PET-OMat-S (machine-learned potential) gives V(Se)⁰ (site 2 of 6) in ordered Hf0.25Zr0.75Se1.5Te0.5 (P3m1, #156) (36-atom supercell, elemental reference states) (remark: doubtful: it includes the strain energy of another functional's geometry) an E_form of 3.21 eV.
MACE-MPA-0+D3(BJ) (machine-learned potential) gives a neutral Se vacancy (site 2 of 3) in Ba2TiSe4 (P21/m) (28-atom cell, from the pure elements) an E_form of 3.26 eV.
hybrid DFT (HSE06) predicts that V(Mg)⁰ in Mg2RhAl3 (P63/mmc, #194) (36-atom supercell, elemental reference states) (remark: doubtful: it includes the strain energy of another functional's geometry) has an E_form of 1.81 eV.
DFT (PBEsol) gives Al(Y)⁰ (next to 16 Al) in Y2CuAl7 (P4mm, #99) (30-atom supercell, elemental reference states) an E_form of 2.85 eV.
PET-OMat-S (machine-learned potential) predicts that V(Pd)⁰ in PtPdCu6 (P4/mmm, #123) (32-atom supercell, elemental reference states) has an E_form of 1.81 eV.
DFT (PBEsol) gives a neutral Zr-on-Sc antisite (site 1 of 2) in Sc2PbZrO6 (R3) (70-atom cell, from the pure elements) an E_form of 1.51 eV.
hybrid DFT (HSE06) gives V(La)⁰ in La2AgSi3 (P-6m2, #187) (24-atom supercell, elemental reference states) (remark: doubtful: it includes the strain energy of another functional's geometry) an E_form of 4.96 eV.
DFT (r2SCAN) gives V(S)⁰ (site 1 of 4) in ordered Hf0.6Zr0.4S1.6Te0.4 (P-3m1, #164) (45-atom supercell, elemental reference states) (remark: doubtful: it includes the strain energy of another functional's geometry) an E_form of 3.90 eV.
DFT (PBEsol) gives Cu(Ni)⁰ (site 2 of 4) in RhNi4CuAl6 (Amm2, #38) (24-atom supercell, elemental reference states) an E_form of 0.86 eV.
DFT (LDA) predicts that P(Si)⁰ in a sheet of silicon phosphide (64-atom supercell, P-rich conditions) (remark: doubtful: it includes the strain energy of another functional's geometry) has an E_form of 1.11 eV.
mBEEF predicts that Au(K)⁰ in ordered K0.5Na0.5AuSe (Amm2, #38) (24-atom supercell, elemental reference states) (remark: doubtful: it includes the strain energy of another functional's geometry) has an E_form of 2.23 eV.
DFT (r2SCAN) predicts that V(Ga)⁰ (site 1 of 5) in Y3AgGa12 (P4/mmm, #123) (32-atom supercell, elemental reference states) has an E_form of 0.73 eV.
AM05 gives V(Si)⁰ (site 4 of 6) in Ge3Si6C (Imm2, #44) (50-atom supercell, elemental reference states) (remark: doubtful: it includes the strain energy of another functional's geometry) an E_form of 1.63 eV.
DFT (PBEsol) predicts that Pd(Sc)⁰ (next to 12 Cu and 4 Sc) in Sc3PdCu8 (P3m1, #156) (36-atom supercell, elemental reference states) has an E_form of -0.42 eV.
vdW-DF2 gives Pb(In)⁰ in a sheet of In2PbF4 (28-atom supercell, elemental reference states) (remark: doubtful: it includes the strain energy of another functional's geometry) an E_form of 1.52 eV.
PET-OMAD-S (machine-learned potential) predicts that Al(i)⁰ in La5Ru3Al2 (I213, #199) (40-atom supercell, elemental reference states) has an E_form of 1.52 eV.